Computed values

## Hf2Ni2InSb in I-42d, 121Sb Mössbauer spectrum
r2SCAN results
isomer shift (IS) at the Sb site relative to InSb: 2.87 mm/s
Sb quadrupole coupling constant: -1.08 mm/s
main component V$_{zz}$ of the EFG tensor at Sb: 2.46 ×10²¹ V/m²
Sb-site field-gradient asymmetry parameter: 0.00

## TaSbO$_{5}$ in C2/c, Mössbauer hyperfine parameters of 121Sb
r2SCAN results
isomer shift (IS) at the Sb site relative to InSb: 9.11 mm/s
Sb quadrupole coupling constant: -4.42 mm/s
main component V$_{zz}$ of the EFG tensor at Sb: 10.1 ×10²¹ V/m²
Sb-site field-gradient asymmetry parameter: 0.83

## Ba$_{2}$GaSbN in P2$_{1}$/m, Mössbauer hyperfine parameters of 121Sb
r²SCAN+rVV10 results
isomer shift (IS) at the Sb site relative to InSb: 0.64 mm/s
Sb quadrupole coupling constant: 8.18 mm/s
main component V$_{zz}$ of the EFG tensor at Sb: -18.7 ×10²¹ V/m²
Sb-site field-gradient asymmetry parameter: 0.63

## La$_{6}$Sn$_{2}$SbSe$_{3}$ in C2/m, Mössbauer hyperfine parameters of 121Sb
r²SCAN+rVV10 results
isomer shift (IS) at the Sb site relative to InSb: 1.16 mm/s
Sb quadrupole coupling constant: -1.17 mm/s
main component V$_{zz}$ of the EFG tensor at Sb: 2.66 ×10²¹ V/m²
Sb-site field-gradient asymmetry parameter: 0.49

## Ba4LuSbO8 in Cmmm, 121Sb Mössbauer spectrum
r2SCAN results
isomer shift (IS) at the Sb site relative to InSb: 8.11 mm/s
Sb quadrupole coupling constant: -0.32 mm/s
main component V$_{zz}$ of the EFG tensor at Sb: 0.72 ×10²¹ V/m²
Sb-site field-gradient asymmetry parameter: 0.87

## Mg$_{14}$SnSb in P$\bar{6}$m2, Mössbauer hyperfine parameters of 121Sb
r2SCAN results
isomer shift (IS) at the Sb site relative to InSb: -0.99 mm/s
Sb quadrupole coupling constant: -3.10 mm/s
main component V$_{zz}$ of the EFG tensor at Sb: 7.07 ×10²¹ V/m²
Sb-site field-gradient asymmetry parameter: 0.00

## MgGaSb in Pnma, Mössbauer hyperfine parameters of 121Sb
r2SCAN results
isomer shift (IS) at the Sb site relative to InSb: 0.39 mm/s
Sb quadrupole coupling constant: 2.44 mm/s
main component V$_{zz}$ of the EFG tensor at Sb: -5.58 ×10²¹ V/m²
Sb-site field-gradient asymmetry parameter: 0.33

## Y$_{3}$SbSe$_{2}$ in Immm, Mössbauer hyperfine parameters of 121Sb
r²SCAN+rVV10 results
isomer shift (IS) at the Sb site relative to InSb: 1.75 mm/s
Sb quadrupole coupling constant: -0.63 mm/s
main component V$_{zz}$ of the EFG tensor at Sb: 1.43 ×10²¹ V/m²
Sb-site field-gradient asymmetry parameter: 0.02

## BaHfSb$_{2}$ in R$\bar{3}$m, Mössbauer hyperfine parameters of 121Sb
r²SCAN+rVV10 results
isomer shift (IS) at the Sb site relative to InSb: 1.11 mm/s
Sb quadrupole coupling constant: 1.19 mm/s
main component V$_{zz}$ of the EFG tensor at Sb: -2.72 ×10²¹ V/m²
Sb-site field-gradient asymmetry parameter: 0.00

## Ba$_{2}$NbSbO$_{6}$ in Pmmn, Mössbauer hyperfine parameters of 121Sb
r2SCAN results
isomer shift (IS) at the Sb site relative to InSb: -4.99 mm/s
Sb quadrupole coupling constant: 13.24 mm/s
main component V$_{zz}$ of the EFG tensor at Sb: -30.2 ×10²¹ V/m²
Sb-site field-gradient asymmetry parameter: 0.54

## K$_{2}$ZnSb(SH)S$_{3}$ in P$\bar{1}$, Mössbauer hyperfine parameters of 121Sb
r2SCAN results
isomer shift (IS) at the Sb site relative to InSb: -3.04 mm/s
Sb quadrupole coupling constant: 12.38 mm/s
main component V$_{zz}$ of the EFG tensor at Sb: -28.2 ×10²¹ V/m²
Sb-site field-gradient asymmetry parameter: 0.03

## Li$_{2}$TaSbO$_{6}$ in R3, Mössbauer hyperfine parameters of 121Sb
r2SCAN results
isomer shift (IS) at the Sb site relative to InSb: 8.74 mm/s
Sb quadrupole coupling constant: 0.04 mm/s
main component V$_{zz}$ of the EFG tensor at Sb: -0.096 ×10²¹ V/m²
Sb-site field-gradient asymmetry parameter: 0.00

## C$_{21}$H$_{30}$AuF$_{6}$Sb in R3, Mössbauer hyperfine parameters of 121Sb
r²SCAN+rVV10 results
isomer shift (IS) at the Sb site relative to InSb: 9.93 mm/s
Sb quadrupole coupling constant: 0.10 mm/s
main component V$_{zz}$ of the EFG tensor at Sb: -0.23 ×10²¹ V/m²
Sb-site field-gradient asymmetry parameter: 0.00

## Pd2RhSb in P4/mmm, 121Sb Mössbauer spectrum
r2SCAN results
isomer shift (IS) at the Sb site relative to InSb: 1.08 mm/s
Sb quadrupole coupling constant: -3.12 mm/s
main component V$_{zz}$ of the EFG tensor at Sb: 7.12 ×10²¹ V/m²
Sb-site field-gradient asymmetry parameter: 0.00

## Ta$_{12}$Sn$_{3}$Sb in Pmmm, Mössbauer hyperfine parameters of 121Sb
r2SCAN results
isomer shift (IS) at the Sb site relative to InSb: 3.71 mm/s
Sb quadrupole coupling constant: 0.29 mm/s
main component V$_{zz}$ of the EFG tensor at Sb: -0.67 ×10²¹ V/m²
Sb-site field-gradient asymmetry parameter: 0.63

## Li$_{3}$NdSb$_{2}$ in P$\bar{3}$m1, Mössbauer hyperfine parameters of 121Sb
r2SCAN results
isomer shift (IS) at the Sb site relative to InSb: 1.59 mm/s
Sb quadrupole coupling constant: -0.44 mm/s
main component V$_{zz}$ of the EFG tensor at Sb: 1.00 ×10²¹ V/m²
Sb-site field-gradient asymmetry parameter: 0.00

## La$_{5}$Pt$_{2}$Sb in I4/mcm, Mössbauer hyperfine parameters of 121Sb
r2SCAN results
isomer shift (IS) at the Sb site relative to InSb: 1.41 mm/s
Sb quadrupole coupling constant: 0.70 mm/s
main component V$_{zz}$ of the EFG tensor at Sb: -1.59 ×10²¹ V/m²
Sb-site field-gradient asymmetry parameter: 0.00

## Pt2SnSb in Pmma, 121Sb Mössbauer spectrum
r2SCAN results
isomer shift (IS) at the Sb site relative to InSb: -0.08 mm/s
Sb quadrupole coupling constant: 0.36 mm/s
main component V$_{zz}$ of the EFG tensor at Sb: -0.83 ×10²¹ V/m²
Sb-site field-gradient asymmetry parameter: 0.52

## BeSnSb$_{2}$ in I$\bar{4}$2d, Mössbauer hyperfine parameters of 121Sb
r²SCAN+rVV10 results
isomer shift (IS) at the Sb site relative to InSb: 0.32 mm/s
Sb quadrupole coupling constant: 13.50 mm/s
main component V$_{zz}$ of the EFG tensor at Sb: -30.8 ×10²¹ V/m²
Sb-site field-gradient asymmetry parameter: 0.51

## KRh$_{2}$SbAs in I4mm, Mössbauer hyperfine parameters of 121Sb
r2SCAN results
isomer shift (IS) at the Sb site relative to InSb: 0.27 mm/s
Sb quadrupole coupling constant: 5.21 mm/s
main component V$_{zz}$ of the EFG tensor at Sb: -11.9 ×10²¹ V/m²
Sb-site field-gradient asymmetry parameter: 0.00

## Sr2Rh3Sb in P63/mmc, 121Sb Mössbauer spectrum
r2SCAN results
isomer shift (IS) at the Sb site relative to InSb: 1.74 mm/s
Sb quadrupole coupling constant: -0.11 mm/s

## Pb2GaSbS5 in Cmc21, 121Sb Mössbauer spectrum
r2SCAN results
isomer shift (IS) at the Sb site relative to InSb: -6.92 mm/s
Sb quadrupole coupling constant: 7.28 mm/s
main component V$_{zz}$ of the EFG tensor at Sb: -16.6 ×10²¹ V/m²
Sb-site field-gradient asymmetry parameter: 0.08

## Ag4AuSb in Pm, 121Sb Mössbauer spectrum
r2SCAN results
isomer shift (IS) at the Sb site relative to InSb: -2.69 mm/s
Sb quadrupole coupling constant: -4.28 mm/s
main component V$_{zz}$ of the EFG tensor at Sb: 9.75 ×10²¹ V/m²
Sb-site field-gradient asymmetry parameter: 0.37

## TbZrSb in I4/mmm, 121Sb Mössbauer spectrum
r²SCAN+rVV10 results
isomer shift (IS) at the Sb site relative to InSb: 2.08 mm/s
Sb quadrupole coupling constant: -0.96 mm/s
main component V$_{zz}$ of the EFG tensor at Sb: 2.19 ×10²¹ V/m²
Sb-site field-gradient asymmetry parameter: 0.00

## BaPtSb in P6$_{3}$/mmc, Mössbauer hyperfine parameters of 121Sb
r²SCAN+rVV10 results
isomer shift (IS) at the Sb site relative to InSb: 1.49 mm/s
Sb quadrupole coupling constant: 6.94 mm/s
main component V$_{zz}$ of the EFG tensor at Sb: -15.8 ×10²¹ V/m²
Sb-site field-gradient asymmetry parameter: 0.00

## Ba$_{2}$ZnSbTe$_{5}$ in Cmc2$_{1}$, Mössbauer hyperfine parameters of 121Sb
r²SCAN+rVV10 results
isomer shift (IS) at the Sb site relative to InSb: -4.80 mm/s
Sb quadrupole coupling constant: 1.91 mm/s
main component V$_{zz}$ of the EFG tensor at Sb: -4.37 ×10²¹ V/m²
Sb-site field-gradient asymmetry parameter: 0.09

## EuAuSb in P6$_{3}$/mmc, Mössbauer hyperfine parameters of 121Sb
r²SCAN+rVV10 results
isomer shift (IS) at the Sb site relative to InSb: 1.53 mm/s
Sb quadrupole coupling constant: 10.20 mm/s
main component V$_{zz}$ of the EFG tensor at Sb: -23.3 ×10²¹ V/m²
Sb-site field-gradient asymmetry parameter: 0.00

## CrRhSbO$_{6}$ in P4$_{2}$nm, Mössbauer hyperfine parameters of 121Sb
r2SCAN results
isomer shift (IS) at the Sb site relative to InSb: 7.39 mm/s
Sb quadrupole coupling constant: -2.64 mm/s
main component V$_{zz}$ of the EFG tensor at Sb: 6.03 ×10²¹ V/m²
Sb-site field-gradient asymmetry parameter: 0.41

## La$_{3}$SbN in P4/mbm, Mössbauer hyperfine parameters of 121Sb
r²SCAN+rVV10 results
isomer shift (IS) at the Sb site relative to InSb: 1.58 mm/s
Sb quadrupole coupling constant: -1.65 mm/s
main component V$_{zz}$ of the EFG tensor at Sb: 3.77 ×10²¹ V/m²
Sb-site field-gradient asymmetry parameter: 0.38

## Sr$_{2}$ZnBiSb in P2$_{1}$/m, Mössbauer hyperfine parameters of 121Sb
r²SCAN+rVV10 results
isomer shift (IS) at the Sb site relative to InSb: 1.21 mm/s
Sb quadrupole coupling constant: -9.13 mm/s
main component V$_{zz}$ of the EFG tensor at Sb: 20.8 ×10²¹ V/m²
Sb-site field-gradient asymmetry parameter: 0.51

## tau-boride Ni$_{21}$B$_{6}$Sb$_{2}$, Mössbauer hyperfine parameters of 121Sb
r2SCAN results
isomer shift (IS) at the Sb site relative to InSb: 2.74 mm/s
Sb quadrupole coupling constant: 0.00 mm/s

## Ca3Bi2Sb in P63/mcm, 121Sb Mössbauer spectrum
r²SCAN+rVV10 results
isomer shift (IS) at the Sb site relative to InSb: 0.19 mm/s
Sb quadrupole coupling constant: -20.33 mm/s
main component V$_{zz}$ of the EFG tensor at Sb: 46.4 ×10²¹ V/m²
Sb-site field-gradient asymmetry parameter: 0.00